Calculated properties

Q: What does RPBE give for an isolated Ru adatom on Ru-doped Mo(110) (25% substitution in the first layer) (remark: the same calculation in r2SCAN+rVV10 missed its lab check on metal adatoms; the added element's arrangement is assumed)?
A: The ΔE_ads from the free atom (negative = exothermic) is -5.774 eV.

Task: estimate the rev-vdW-DF2 result for CH3C adsorbed on Cu(111).
Answer: net QTAIM charge on the adsorbate -0.40 e, work function change upon adsorption at one adsorbate per 0.9 nm² -0.39 eV and top harmonic vibrational frequency of the adsorbed species 2969 cm⁻¹

Task: estimate the B2GP-PLYP-D3(BJ)//ωB97X-D3(BJ) result for gaseous SH(OiPr) (name: hydrido(isopropoxo)sulfur) (remark: not checked against measurements).
Answer: vertical ionization potential 9.23 eV, AEA 0.31 eV and vertical detachment energy of the anion 2.52 eV

Q: What does r2SCAN+rVV10//rev-vdW-DF2 give for rhombohedral Al₄C₃ (R3̄m) (remark: not checked against measurements)?
A: The temperature-dependent free energy of formation evaluated at 200 °C in the harmonic approximation is -0.216 eV/atom, the temperature-dependent free energy of formation evaluated at 300 °C in the harmonic approximation is -0.211 eV/atom and the temperature-dependent free energy of formation evaluated at 400 °C in the harmonic approximation is -0.206 eV/atom.

Q: What does DFT-r2SCAN give for an O atom (bonded to 2 In and 1 Ga; 3.99 Å from the defect) at an O vacancy holding one H (charge +1; as H on metal; the missing O was bonded to 1 Ga and 2 Zn; nearest metals Ga at 1.8 Å, Zn at 2.1 Å, Zn at 2.8 Å, In at 3.1 Å and Ga at 3.7 Å) in low-density a-InGaZnO₄ model with ρ = 4.75 g·cm⁻³ (remark: not checked against measurements; a learned potential made the glass; without the cell's charged background, about 0.2 eV higher per unit of positive charge; with the core hole its sign may differ)?
A: The initial-state O 1s binding energy relative to the average for oxygen in the defect-free film is -0.03 eV and the initial-state O 1s core-level shift (CLS) from the same atom's binding energy in the pristine structure is 0.05 eV.

Task: estimate the ωB97X-D3(BJ) result for Cl + SiH₂Cl₂ → HCl + SiHCl₂ (abstraction, gas phase).
Answer: molar reaction entropy ΔrS at T = 298 K and p = 1 bar 31.4 J/(mol K) and ZPE contribution to the enthalpy of reaction -7.1 kJ/mol

Task: estimate the rev-vdW-DF2 result for Se on Pd's site in free-standing monolayer PdSe2 (pentagonal) (remark: not checked against measurements).
Answer: formation energy when neutral (from solid Se and fcc Pd) 1.15 eV, formation energy in charge state 0 with the chemical potentials at the Se-rich limit 0.77 eV and formation energy in charge state 0 with the chemical potentials at the Pd-rich limit 1.34 eV

Q: What does r2SCAN+rVV10//rev-vdW-DF2 give for the reaction CH2NH* → CH2* + NH* on Si/Ti-terminated C54-TiSi2(131) (axes a < b < c) (remark: the same calculation in rev-vdW-DF2 missed its lab check)?
A: The activation energy from the adsorbed reactant is 1.21 eV and the ETS relative to the gas-phase reactant is -1.23 eV.

Q: What does a collision-limit estimate on ωB97M(2)//PBE0-D3(BJ) give for the gas-phase reaction BBr3(py) → BBr3 + pyridine (py: pyridine) (remark: not checked against measurements)?
A: The upper-bound log10 k(p→∞) at 200 °C, with k in s⁻¹ is 4.8, the upper-bound log10 k(p→∞) at 300 °C, with k in s⁻¹ is 7.2 and the upper-bound log10 k(p→∞) at 400 °C, with k in s⁻¹ is 8.9.

Task: estimate the rev-vdW-DF2//r2SCAN+rVV10 result for the reaction Mn(PMe3)* + 2 Cl* → Mn vacancy + MnCl2(PMe3)(g) at a top Mn atom (originally bonded to 5 Cl) on (101̄4) surface of MnCl₂ (cell area 1.58 nm²) (remark: not checked against measurements).
Answer: E_des of the etch product 2.42 eV

Task: estimate the DFT-PBEsol result for randomly placed C vacancies in WC (P-6m2) (5.9 per 100 lattice sites, or 12% of the C sites).
Answer: shortest C–C distance 2.80 angstrom, minimum C–W nearest-neighbor distance 2.13 angstrom and shortest W–W distance 2.64 angstrom

Task: estimate the CCSD(T)//ωB97X-D3(BJ) result for the gas-phase dissociative electron attachment e⁻ + nPrSH → nPr + SH⁻ (parent molecule: 1-propanethiol) (remark: not checked against measurements).
Answer: thermochemical threshold at 0 K 0.87 eV

Task: estimate the r2SCAN+rVV10//rev-vdW-DF2 result for the dissociation of adsorbed RhCl(CO)₂ to adsorbed RhCl(CO) and CO on the Rh(111) surface with NH preadsorbed at a coverage of 6.0 nm⁻² (A = 1.01 nm²) (remark: the same calculation in rev-vdW-DF2 missed its lab check on clean surfaces' barriers; the layer rearranges into a higher form than its reference, and a lower one may exist; the slab's lower magnetic state isn't used).
Answer: activation energy from the adsorbed reactant 0.42 eV, ETS relative to the gas-phase reactant -3.18 eV and ΔEa,app (covered − clean), with gas-phase reference states 0.65 eV

Task: estimate the r2SCAN with spin–orbit coupling result for 3R-Nb₂CS₂ (r2SCAN lattice parameters and atomic positions) (remark: without dispersion, so weakly bound layers or chains may lie too far apart).
Answer: mean Fermi velocity vF 5.90 ×10⁵ m/s

Task: estimate the PBE0-D3(BJ)/SMD//B3LYP-D4 result for aqueous Ge-H bond breaking on germanium (Ge(GeH₃)(OH)₂-H cluster) with HF as the etching species (associative attack at 1 molar etchant, with 3 more water molecules included explicitly) (remark: this method missed its lab check; ωB97M-V's barriers for Ge and SiGe are far above those from measured etch rates).
Answer: effective activation Gibbs energy at 25 °C (maximum rise above the lowest preceding minimum, reactants included) 110.5 kJ/mol and base-10 logarithm of the per-bond Eyring rate in s⁻¹ at 25 °C and an etchant concentration of 1 mol L⁻¹ -6.6

Q: What does r2SCAN + T-matrix and Boltzmann transport give for the Fe interstitial in 4H-SiC (4H phase, neutral defect, spin magnetic moment 2 μB, defect density 1×10^20 cm^-3) (remark: this method missed its lab check; leaves out scattering by the defect's spin or reorientation; rough, as an atom is too loosely held to be harmonic)?
A: The κ_lat perpendicular to c at room temperature is 153 W m-1 K-1 and the phonon thermal conductivity parallel to the c-axis at room temperature is 137 W m-1 K-1.

Q: What does r2SCAN molecular dynamics give for the recoil ejection of NH from the surface of β-Si3N4(0001) with 6.0 Cl and 6.0 NH per nm² (single trajectory, recoil energy 11.86 eV, whole NH group kicked along the outward surface normal, 2 N–Si bonds to the surface, group's N atom 1.88 Å below the topmost atom, 1.50 nm² cell, 0 K)?
A: The max. NH restoring force is 8.58 eV/Å, the vertical displacement of NH at maximum force is 0.88 angstrom, the ejection angle from the surface normal as the NH clears the surface is 14 °, the tangential translational energy of the NH fragment as it breaks free of the surface is 0.01 eV, the ro-vibrational KE of NH upon detachment from the surface is 0.04 eV and the E_kin of the slab at the instant the ejected NH clears the surface is 2.47 eV.

Task: estimate the RPBE on rescaled r2SCAN geometries result for an unsupported (111) film with a thickness of 0.61 nm, made of CoSi₂ (Fm3̄m) (6-atomic-layer slab, both surfaces Si-terminated, unrelaxed spacing of 0.77 Å to the subsurface Co layer, ordered Cl adlayer (8.2 atoms/nm²) on the top surface, T = 300 K, transport along [101̄]) (remark: not checked against measurements).
Answer: ballistic conductance normalised to width 4.00 G₀/nm, area-normalized ballistic conductance 0.498 ×10¹⁵ S/m², bulk-normalized ballistic conductance per area 0.636, CRTA conductivity divided by the bulk value at identical τ 0.601 and fraction of the adsorbate-free film's ballistic conductance along the same lattice direction 0.483

Q: What does r2SCAN-D4//ωB97X-D3(BJ) give for the gas-phase dissociative electron attachment e⁻ + ZrMe(OMe) → Zr(OMe) + CH3⁻ (remark: not checked against measurements; a ground state's spin is unsure)?
A: The thermochemical threshold at 0 K is 2.99 eV.

Q: What does r2SCAN-D4//ωB97X-D3(BJ) give for the gas-phase dissociative ionization e⁻ + Co(CO)2(NO)(OH2) → Co(CO)2(OH2) + NO⁺ + 2 e⁻ (remark: not checked against measurements)?
A: The thermochemical threshold at 0 K is 12.01 eV.

Q: What does DFT-r2SCAN give for a Ga atom (neighbours O at 1.80, 1.85 and 1.87 Å; nearest metal Ga at 2.74 Å; 1.58 Å from the defect) at an O vacancy (charge +1; the missing O was bonded to 3 Ga and 1 Zn; nearest metals Ga at 1.6 Å, Ga at 1.9 Å, Zn at 2.6 Å, Ga at 2.8 Å and Ga at 3.6 Å) in amorphous gallium-zinc oxide (5:1 Ga:Zn) (remark: not checked against measurements; a learned potential made the glass; this method's Ga and In couplings were 30 to 70% too small in two measured radicals; the isotropic part lacks core polarization; this form is never the stable one in HSE06)?
A: The isotropic ⁶⁹Ga hyperfine interaction A_iso is 665 MHz, the smallest-magnitude principal value of the ⁶⁹Ga hyperfine tensor is 607 MHz, the ⁶⁹Ga hyperfine tensor eigenvalue of second-largest magnitude is 617 MHz and the gallium-69 principal hyperfine parameter A of largest magnitude is 770 MHz.

Task: estimate the PBE0-D3(BJ)//ωB97X-D3(BJ) result for the gas-phase dissociative electron attachment e⁻ + YHEt2 → YEt2 + H⁻ (remark: not checked against measurements).
Answer: thermochemical threshold at 0 K 2.39 eV

Q: What does harmonic transition-state theory on RPBE//rev-vdW-DF2 give for the reaction Co(tmeda)(C2H5)Cl* → Co(tmeda)(C2H4)Cl* + H* on Al/Co-terminated CoAl(110) (tmeda: tetramethylethylenediamine) (remark: a pose with a barely broken bond is lower; the program warned about an electronic state)?
A: The log10 of the reverse rate constant in s⁻¹ at 300 °C, per site at unit coverages is 1.4.

Task: estimate the RPBE on rescaled r2SCAN geometries result for an unsupported nanowire of diameter 0.44 nm with its axis along [111], made of AlRh (Pm3̄m) (6-atom Al₃Rh₃ repeat unit) (remark: its moments gain little, and may vanish with more k-points).
Answer: largest atomic moment, m_max 0.22 μ_B, minimum local magnetic moment (negative if antiparallel to the largest) 0.00 μ_B and sum of local magnetic moments per 6-atom cell 0.66 μ_B

Q: What does r2SCAN+rVV10 give for the reaction B-O + H2O → B-OH + H-O of one molecule with one B-O bond in BSG dielectric containing four boron atoms per 15 silicon atoms (represented by Si₃₀B₈O₇₂) (in the reaction product of one representative 1.37 Å bond between the attacked B, bound to 3 O, and the leaving O, bridging 1 B and 1 Si at 130°) (remark: the glass is a bond-switching model)?
A: The q_Bader(attacked B) is 2.43 e, the net Bader charge on the departing O is -1.47 e, the Bader charge of the oxygen from the molecule is -1.42 e and the Bader charge q(H) of the transferred atom is 0.66 e.

Q: What does r2SCAN with spin–orbit coupling give for Ni₆MgGe₆ (P6/mmm) (r2SCAN lattice parameters and atomic positions)?
A: The ballistic conductance per unit area across the (0001) plane is 0.779 ×10¹⁵ S/m², the ballistic conductance per unit area across the (101̄0) plane is 0.433 ×10¹⁵ S/m², the ballistic conductance per unit area across the (112̄0) plane is 0.433 ×10¹⁵ S/m² and the ballistic conductance per unit area across the (101̄1) plane is 0.541 ×10¹⁵ S/m².

Q: What does CCSD(T)//PBE0-D3(BJ) give for the gas-phase reaction SeH(NHMe) → Se + MeNH2 (remark: not checked against measurements; the products need a change of spin)?
A: The ΔH^‡(298 K), single step is 143.8 kJ/mol.

Task: estimate the ωB97X-D3(BJ) result for gaseous TaF4(NHMe)⁻ (doublet, anion of: tetrafluoro(methylamido)tantalum).
Answer: minimum center–ligand bond length r(Ta–F) 1.930 angstrom, largest Ta–F separation between centre and ligand 2.004 angstrom, d(Ta–N) 1.984 angstrom, minimum F-Ta-F angle 88 °, maximum F-Ta-F angle 178 ° and smallest fluorine–tantalum–nitrogen angle 84 °

Q: What does harmonic transition-state theory on r2SCAN+rVV10//rev-vdW-DF2 give for the reaction Al(Me-amd)Cl2* → AlCl2* + Me-amd* on Al/Sc-terminated Al3Sc(111) (Me-amd: N,N'-dimethylacetamidinate) (remark: the same calculation in rev-vdW-DF2 missed its lab check on barriers; a pose with a barely broken bond is lower)?
A: The log10 of the forward rate coefficient in s⁻¹ at 200 °C is 7.8, the log10 of the forward rate coefficient in s⁻¹ at 300 °C is 8.6 and the log10 of the forward rate coefficient in s⁻¹ at 400 °C is 9.1.

Task: estimate the optB88-vdW//rev-vdW-DF2 result for the reaction Mo(NH)F* → Mo(NH)* + F* on Mo/N-terminated β-Mo2N(001) (remark: the same calculation in rev-vdW-DF2 missed its lab check).
Answer: activation energy from the adsorbed reactant 1.23 eV

Task: estimate the RPBE ΔSCF on r2SCAN+rVV10 geometries result for a Ti atom (bonded to 4 Br, and to Ni of the surface) of intact adsorbed TiBr4 on clean (110) surface of NiAl (adsorption density 1.08 nm⁻²) (remark: not checked against measurements; less sure for a transition metal in a compound).
Answer: Ti 2p3/2 BE shift from Ti with 4 bonded Br neighbors in TiBr₄ vapor (WF of the adsorbate-free surface added) -4.22 eV

Q: What does optB88-vdW//rev-vdW-DF2 give for the surface reaction H₂O(ads) + O(ads) → 2 OH(ads) on Si-terminated Mo₅Si₃(110) (remark: the same calculation in rev-vdW-DF2 missed its lab check)?
A: The reaction barrier referenced to the separately adsorbed reactants is 0.46 eV.